[RPBE] orthorhombic Ni3O4(201) (Cmmm, #65), slab: large: energy of adsorption of H2O (GGA-RPBE) = -0.36 eV, energy of adsorption of NH3 (GGA-RPBE) = -0.65 eV, RPBE adsorption energy difference (H2O minus NH3) = 0.293 eV
[RPBE] monoclinic GdCu2O4(111) (C2/c, #15), slab: large: energy of adsorption of H2O (GGA-RPBE) = -0.62 eV, energy of adsorption of NH3 (GGA-RPBE) = -0.69 eV, RPBE adsorption energy difference (H2O minus NH3) = 0.065 eV
[RPBE] Hf3Te2 (I4/mmm), (001) surface: energy of adsorption of H2O (GGA-RPBE) = -0.05 eV